First-principles data

Compound & Symmetry & System & Functional & Remark & Result \\
\hline
Cs4Ca2Cl4IBr3 & Amm2 & - & LDA & doubtful & hole effective mass mh* harmonically averaged over directions 1.691 mₑ \\
AgTaO3 & C2/m & under 3 GPa & M08-SO & - & calculated band gap Eg 6.21 eV \\
YSc2GaC & P4/mmm & cell parameters taken from YSc2AlC & HSE06 & - & calculated band gap Eg 0.00 eV \\
Sc6S & P-31m & - & PBEsol & - & density of electronic states g(E) within roughly 0.2 eV on either side of the Fermi level 1.289 states/eV per atom \\